DFT results

formula	symmetry	case	method	average nearest-neighbor distance [Å]	avg. NN distance at the C site (4 neighbors) [Å]
YFeNi4C8	F-43m	on the lattice of YFeNi4O8	PBE	1.884	1.872